Simulation summary

the F-decorated V_O near the interface of HfO2/SiO2/Si(001), model 2 (0.0 Å into the silicon from its upper (001) interface with SiO2 (interface 1)) was studied in r²SCAN (remark: one site in one model; not checked against measurements), where its binding energy (positive if bound) relative to interstitial F 6.6 Å into the Si (Fermi level at the VBM of Si) equals 1.61 eV, its binding energy (positive if bound) relative to interstitial F 6.6 Å into the Si (Fermi level at mid-gap of Si) equals 1.61 eV and its binding energy (positive if bound) relative to interstitial F 6.6 Å into the Si (Fermi level at the CBM of Si) equals 1.74 eV.